DFT results

| formula | symmetry | case | functional | remark | result |
|---|---|---|---|---|---|
| TiReGe | P31m | neutral Ge vacancy (6-fold site), 27-atom cell | PBE | - | D(E) averaged from about 0.4 eV below to about 0.4 eV above E_F 0.599 states/eV per atom |
| ordered CoGe₀.₅Si₀.₅ | P2₁ | neutral vacant Co site (next to 6 Co, 3 Ge and 4 Si), supercell size: 32 atoms, reference: pure elements | PBEsol | - | formation energy E_f 1.28 eV |
| BiSb₃Te₆ | Cm | neutral Bi-on-Sb antisite (site 3 of 3), cell size N_atoms = 30 | PBE+D4 | - | D(E) averaged from about 0.4 eV below to about 0.4 eV above E_F 0.183 states/eV per atom |
| zinc blende cadmium telluride | F-43m | substitutional In impurity at the Cd site, substitution level 1/16 | PBEsol | doubtful | substitution energy E_sub 0.79 eV |
| YSc2Al3N6 | Cm | - | LDA | - | electron band mass 0.51 m_0 |
| SnBiSbTe₄ | R3m | freestanding sheet, thickness 1 layer | LDA | - | VBM depth below vacuum 5.20 eV |
| Cu2MnSn | Ama2 | (100) surface, 4.3 Å film | PBEsol | not the ground state | electron work function 4.45 eV |
| C16 Al₂Cu | - | substitutional Cd impurity at the Al site, substitution level 1/16 | PBE | - | lattice parameter a 6.108 angstrom; c lattice constant 4.903 angstrom; mean dopant-site bond length (CN = 15) 3.008 angstrom; ΔV/V (per-atom volumes) 1.711 % |